DFT results

[PBEsol ΔSCF on HSE06 geometries] La-doped HfO2/SiO2/Si(001), Hf atom (bonded to 7 O at 1.99 to 2.30 Å; 1.3 Å into the amorphous HfO2 from the SiO2/HfO2 interface nearest the channel's lower face) in a stack (remark: atoms' shifts narrowly missed their lab check; one small model of the interface; a final state kept from drawing electrons into an empty level; the frozen core made Hf's shifts 21% too large in test molecules): Hf 4f core-electron binding energy shift (ΔCEBE), with the a-HfO2 interior average set to zero = 0.39 eV, initial-state ΔBE(Hf 4f) vs. mean line in the a-HfO2 interior = 0.35 eV, core-hole screening contribution to the Hf 4f shift with respect to the average line in the interior of the amorphous HfO2 = 0.04 eV
[HSE06 ΔSCF] monoclinic HfO2(001) on amorphous SiO2, Hf atom (bonded to 7 O at 2.02 to 2.31 Å; 6.5 Å from the defect's centre; 4.1 Å into the monoclinic HfO2 from the interface) at interstitial H (charge +1; 0.2 Å into the monoclinic HfO2 from the interface) in a stack (remark: atoms' shifts narrowly missed their lab check; one small model of the interface; the frozen core made Hf's shifts 21% too large in test molecules): defect-induced shift in the Hf 4f binding energy of the same atom = 0.20 eV
[HSE06 ΔSCF] amorphous InGaZnO4 with an amorphous HfO2 overlayer, Hf atom (bonded to 6 O at 2.03 to 2.19 Å; 3.4 Å from the defect's centre; 0.1 Å into the amorphous InGaZnO4 from the interface) at an O vacancy with added H (charge +3; 2.7 Å into the amorphous HfO2 from the interface) in a stack (remark: atoms' shifts narrowly missed their lab check; one small model of the interface; includes a wider rearrangement of the stack; atoms move off their sites; the passivant doesn't stay bonded at the defect; the frozen core made Hf's shifts 21% too large in test molecules): defect-induced shift in the Hf 4f binding energy of the same atom = 0.41 eV
[HSE06 ΔSCF on r2SCAN geometries] baddeleyite-type HfO2, aluminum substituting for hafnium next to sulfur substituting for oxygen, charge -1, on the O site with 4 Hf at 2.14 to 2.25 Å, atom: Hf with 6 O at 2.02 to 2.25 Å and 1 S at 2.48 Å, 2.5 Å from the defect (remark: such values missed their lab check, which had only other elements; the frozen core may make Hf's shifts 10 to 20% too large): E_B(Hf 4f) − E_B(Hf 4f, perfect crystal) = -0.63 eV